First-principles data

[RPBE] silicon (Si) [No. 227], ordered alloy formed by replacing 1 out of every 16 Si atoms with N, neutral Si15N cell of symmetry R3m, in tension along [111], other stresses relaxed (remark: the cell distorts with no load, and only one orientation of that was followed): true tensile stress at 15% strain = 14.6 GPa, true tensile stress at 17.5% strain = 14.7 GPa, true tensile stress at 18.8% strain = 14.6 GPa, true tensile stress at 20% strain = 13.9 GPa
[GGA-PBEsol] ruthenium (Ru) [No. 194], ordered alloy formed by replacing 1 out of every 16 Ru atoms with Re, neutral Ru15Re cell of symmetry P-6m2, in tension along [0001], other stresses relaxed: true tensile stress at 11.2% strain = 48.3 GPa, true tensile stress at 12.5% strain = 47.7 GPa, true tensile stress at 15% strain = 44.6 GPa
[GGA-PBEsol] zirconium nitride (ZrN) [No. 225], in uniaxial strain normal to (110), lateral lattice held (remark: past the first instability in r2SCAN): true tensile stress at 36% strain = 49.4 GPa
[RPBE] indium phosphide (InP) [No. 216], ordered alloy formed by replacing 1 out of every 8 In atoms with Y, neutral In7YP8 cell of symmetry F-43m, in tension along [111], other stresses relaxed: true tensile stress at 13.9% strain = 8.04 GPa, true tensile stress at 15% strain = 7.97 GPa, true tensile stress at 15.6% strain = 7.83 GPa, true tensile stress at 16.2% strain = 7.59 GPa, true tensile stress at 17.5% strain = 6.67 GPa